With HSE06, we obtain for Rh on Ga's site in wurtzite GaN (P63mc) (charge -1, spin 3/2, about C3v symmetry, nucleus: Rh with 4 N at 2.13 Å, part of the defect and with the most spin) (remark: transition-metal guests' couplings missed their lab check; the orbital term is left out, and may be large) a rhodium-103 principal hyperfine constant smallest in magnitude of 44.3 MHz, an intermediate-magnitude principal value of the ¹⁰³Rh hyperfine tensor of 44.3 MHz, a largest-magnitude eigenvalue of the ¹⁰³Rh hyperfine tensor A of 44.7 MHz and a core-polarization part of the isotropic ¹⁰³Rh hyperfine coupling of 12.7 MHz.
With DD-r²SCAN, we obtain for the F–La complex (F$_\text{O}$–La$_\text{Hf}$) in o-HfO$_2$ (Pca2$_1$, orthorhombic) (most stable configuration of each charge state) (remark: not checked against measurements) a lowest principal value of the defect elastic dipole, q = -2, Fermi energy at the valence-band maximum (expansion positive) of 17.6 eV, an intermediate principal double-force moment of the defect (elastic dipole, positive = expansive), charge -2, Fermi level at the top of the valence band of 20.1 eV and a highest elastic dipole principal value for the defect with charge -2, Fermi level at the top of the valence band (expansion positive) of 34.3 eV.
Calculations on the F–N complex (F$_\text{O}$–N$_\text{O}$) in rutile SnO$_2$ (P4$_2$/mnm, tetragonal) (charge +1, spin 1/2, about C2v symmetry, nucleus: Sn with 5 O at 2.03 to 2.07 Å and 1 N at 2.15 Å, 2.15 Å from the atom with the most spin) with r²SCAN on HSE06 geometries yield a ∫(ρ↑ − ρ↓) dV over the atom's Voronoi cell of -0.006 electrons.
Calculations on gaseous YCl2(OtBu) (name: (tert-butoxo)dichloroyttrium) with ωB97M-V//ωB97X-D3(BJ) yield an E(cation, optimized) − E(cation, neutral geometry) of -0.78 eV and an energy of the optimised anion relative to the vertically formed anion of -0.14 eV.
With rev-vdW-DF2, we obtain for the surface reaction SiHF_ads → SiF_ads + H_ads on NiSi(010) terminated by both Ni and Si atoms (axis convention b < a < c) (remark: this method missed its lab check) an activation barrier relative to the adsorbed reactant of 0.33 eV.
Calculations on the reaction Si-H + HBr → Si-Br + H2 of one molecule with one Si-H bond in non-crystalline SiC hydrogenated to 42 at.% H (cell formula Si$_{40}$C$_{44}$H$_{60}$) (single site chosen for low TS energy, bond length: 1.49 Å, attacked Si coordination: 1 H + 3 C, leaving H coordination: 1 Si) with r²SCAN+rVV10 (remark: this method missed its lab check on reaction energies; the glass is a bond-switching model) yield a reaction free energy (25 °C, 1 bar of each gas, by-product in the gas phase) of -0.67 eV, a reaction free energy (400 °C, 1 bar of each gas, by-product in the gas phase) of -0.58 eV and a reaction free energy (900 °C, 1 bar of each gas, by-product in the gas phase) of -0.49 eV.
Calculations on an O atom (bonded to 4 In; 2.93 Å from the defect) at an O vacancy (charge 0; the missing O was bonded to 3 In and 1 Zn; nearest metals In at 1.7 Å, In at 2.2 Å, Zn at 2.3 Å, In at 2.7 Å and Zn at 3.4 Å) in amorphous In-Zn mixed oxide with a molar In-to-Zn ratio of 2:1 with r2SCAN (remark: such values missed their lab check; a learned potential made the glass; it may ionize in a larger cell) yield an oxygen-17 quadrupolar coupling C_Q of 3.18 MHz and an EFG asymmetry parameter η of 0.45.
With r2SCAN, we obtain for a Ga atom (bonded to 4 O; 3.94 Å from the defect) at an O vacancy (charge +2; the missing O was bonded to 3 In; nearest metals In at 2.3 Å, In at 2.6 Å, Ga at 2.9 Å, In at 3.3 Å and Ga at 3.4 Å) in amorphous In-Ga mixed oxide with a molar In-to-Ga ratio of 2:1 (remark: not checked against measurements; a learned potential made the glass; without the cell's charged background, about 0.2 eV higher per unit of positive charge; with the core hole its sign may differ) an initial-state gallium 1s core-electron binding energy minus its mean value in the film without defects of 0.14 eV and an initial-state contribution to the Ga 1s binding energy shift, referenced to the same atom with no defect present of 0.04 eV.
Calculations on Me-amd adsorbed on Al/Cu-terminated η2-CuAl(001) (axes b < c < a) (Me-amd: N,N'-dimethylacetamidinate) with RPBE//rev-vdW-DF2 (remark: the same calculation in rev-vdW-DF2 missed its lab check) yield a formation energy taking CH$_4$(g), NH$_3$(g) and H$_2$(g) as reference states of 3.91 eV.
Calculations on an H atom (neighbours Zn at 1.65 Å (which has 2 O), Zn at 1.79 Å (3 O); nearest O at 2.67 and 2.68 Å) at an O vacancy holding one H (charge 0; as H on metal; the missing O was bonded to 1 Ga and 3 Zn; nearest metals Zn at 1.6 Å, Ga at 1.9 Å, Zn at 2.3 Å, Zn at 2.3 Å and Ga at 3.2 Å) in amorphous Ga-Zn mixed oxide with a molar Ga-to-Zn ratio of 1:5 with r2SCAN (remark: not checked against measurements; a learned potential made the glass; it may ionize in a larger cell; this form is never the stable one in HSE06) yield a ¹H Fermi contact hyperfine coupling of 210 MHz, a principal ¹H hyperfine coupling constant of least magnitude of 205 MHz, an intermediate-magnitude principal value of the ¹H hyperfine tensor of 207 MHz and a largest-magnitude principal value of the ¹H hyperfine tensor of 216 MHz.
Calculations on the gas-phase reaction [ZnMe(SH)]2 → 2 ZnMe(SH) with a collision-limit estimate on ωB97M-V//PBE0-D3(BJ) (remark: not checked against measurements) yield a log10 of the upper limit to the high-pressure-limit rate constant (s⁻¹) at 200 °C of 10.8 and a log10 of the upper limit to the high-pressure-limit rate constant (s⁻¹) at 300 °C of 12.2.
With HSE06 on r²SCAN+rVV10 geometries, we obtain for layered hexagonal GaN alloyed with Be and Zr (25% and 25% of the cation sublattice, respectively), flat layers imposed (fully relaxed, single Ga$_{24}$Be$_{12}$Zr$_{12}$N$_{48}$ SQS) (remark: this method missed its lab check) a calculated band gap (counting any defect levels) of 1.97 eV.
Calculations on the aqueous cleavage of the Si-O bond of SiH2(SiH3)-OH (a cluster model of silicon) by OH⁻ (3 extra explicit H2O, [etchant] = 1 M, associative pathway) with ωB97M-V/C-PCM//B3LYP-D4 (remark: this method missed its lab check) yield a ΔG of the reactant complex vs. separated reactants (25 °C) of -14.5 kJ mol⁻¹, an activation free energy from the separated reactants to the first transition state (Si–O bond formation) at 25 °C of 33.5 kJ mol⁻¹, a Gibbs free energy of the intermediate (adduct) relative to the separated reactants at 25 °C of 7.1 kJ mol⁻¹, a relative free energy of TS2 at 25 °C (Si-O cleavage, separated reactants taken as zero) of 31.0 kJ mol⁻¹ and a ΔG$_{PC}$ relative to isolated reactants (T = 25 °C) of -17.3 kJ mol⁻¹.
Calculations on antipolar orthorhombic (Pbca) ZrO2 with Sc on 6.25% of the cation sites and W on 3.12% of the cation sites (stress-free, one quasi-random Zr29Sc2WO64 cell) with r²SCAN+rVV10 (remark: not checked against measurements) yield a ΔE vs. Pca2_1 of -12.0 meV per formula unit.
With r²SCAN ΔSCF on r²SCAN+rVV10 geometries, we obtain for a C atom (in C2H5; bonded to 2 H and C, and to Ge of the surface) of reacted ZnEt2 (split into C2H5ClZn (with Cl from the slab, on Cl) and C2H5 (on Ge)) on Si0.5Ge0.5(100)-(2×1), with one Cl on each dimer atom (coverage 0.82 per nm²) (remark: not checked against measurements; one random arrangement of the alloy; other products may be lower) a ΔE$_B$(C 1s) vs. C bonded to 2 H, C and Zn in the free ZnEt2 molecule of 0.02 eV, a ΔE$_i$ for C 1s relative to C bonded to 2 H, C and Zn in gaseous ZnEt2 of 2.03 eV and a final-state (screening) part of the C 1s shift (relative to C bonded to 2 H, C and Zn in gaseous ZnEt2) of -2.01 eV.
With rev-vdW-DF2//r²SCAN+rVV10, we obtain for the reaction F(g) → F(surface) on F-covered Si(111) at 5.2 F atoms/nm², starting from the clean (2×2) reconstruction with adatoms and rest atoms (in-plane supercell area: 1.53 nm2) (remark: r2SCAN+rVV10 missed its lab check on metals; a rebuilt layer, which a real surface needn't reach) an average ΔE of reaction over the coverage range from zero to the present coverage of -5.70 eV.
With harmonic transition-state theory on r²SCAN+rVV10//rev-vdW-DF2, we obtain for the reaction Ru(CH2CHCHCH2)(PhEt)* → Ru(cyclo[C(CHCH3)CHCHCHCHCH])(CH2CHCHCH2)* + H* on Ru(0001) precovered with 7.5 NH per nm² (1.59 nm² cell, PhEt: ethylbenzene) (remark: the same calculation in rev-vdW-DF2 missed its lab check on clean surfaces' barriers; an adsorbate's ring lies on the surface, and has nearly left its metal; the layer has a lower arrangement that the search missed; may be too fast, as any rise to the separated fragments isn't counted) a log10 of the rate constant of the forward reaction in s⁻¹ at 200 °C of 7.8, a log10 of the rate constant of the forward reaction in s⁻¹ at 300 °C of 8.6 and a log10 of the rate constant of the forward reaction in s⁻¹ at 400 °C of 9.2.
With r2SCAN, we obtain for Cr at the Zn position (Cr$_\text{Zn}$) in zincblende ZnS (N↑ − N↓ equivalent to 4 μB at q = 0 and 5 μB at q = -1) (remark: such values missed their lab check) an emission FWHM at 0 K for electron capture in charge state 0 of 0.19 eV.
With rev-vdW-DF2, we obtain for CO on Mo(110) in the presence of preadsorbed acac (2.3 ligands/nm²) (1.75 nm² cell, acac: acetylacetonate) (remark: the layer has a lower arrangement that the search missed) a minimum bond length from adsorbed-species carbon to surface molybdenum of 2.00 Å and an intra-adsorbate C–O bond length of 1.19 Å.
Calculations on vanadium on a lattice site in cubic diamond (C) (charge 0, spin 1/2, about D2d symmetry, nucleus: C with 4 C at 1.50 to 1.56 Å, 2.58 Å from the atom with the most spin, mean of 8 alike) with DD-PBE0 on HSE06 geometries yield an isotropic ¹³C hyperfine coupling constant of 23.4 MHz, a b(¹³C) (where A∥ = a + 2b) of 1.84 MHz and a ∫(ρ↑ − ρ↓) dV over the atom's Voronoi cell of 0.012 electrons.
With PBEsol ΔSCF on HSE06 geometries, we obtain for a Si atom (bonded to 4 Si at 2.35 to 2.42 Å; 2.3 Å from the defect's centre; 7.8 Å into the Si from the other interface) at a Si vacancy (charge -1; spin moment 1 μB; 9.3 Å into the Si from the interface) in a stack of Si3N4 on Si(001) (remark: atoms' shifts narrowly missed their lab check; one small model of the interface; the mean of any spin-split line; the frozen core made Si's shifts 12% too large in test molecules) a Si 2p binding energy minus its mean over interior atoms of the silicon without the defect of -0.32 eV.
With LAK on r²SCAN geometries, we obtain for an O atom (bonded to 1 In, 2 Ga and 1 Zn at 1.89 to 2.31 Å) in amorphous multicomponent oxide with In, Ga and Zn cations in a mole ratio of 1:1:4 (defect-free, melt-quenched sample 5) (remark: such values missed their lab check; a learned potential made the glass; the sign means little, as η is near 1) an oxygen-17 quadrupolar coupling C_Q of 1.49 MHz.
Calculations on a freestanding (011)-oriented Hf$_{0.5}$Zr$_{0.5}$O$_2$ thin film 8 cation layers thick, cut from the ferroelectric orthorhombic Pca2_1 phase (c-axis polarization, plane-by-plane Hf/Zr alternation, 2 extra F⁻ on the + surface and as many F in place of O on the − surface per 37 Å² cell) with r²SCAN on r²SCAN+rVV10 geometries (remark: not checked against measurements) yield a ΔE$_{bulk}$ of the parent phase relative to the m-phase (P21/c) of 54.6 meV per cation.
With RPBE//rev-vdW-DF2, we obtain for the transfer of one chlorine atom from AlCl3* to the surface, leaving AlCl2*, on Al/Rh-terminated RhAl(110) with Rh preadsorbed at an areal density of 15.8 nm⁻² (1.01 nm² cell) (remark: the clean surface's value is doubtful) a TS energy shift, covered minus clean surface, gas-referenced of -0.10 eV.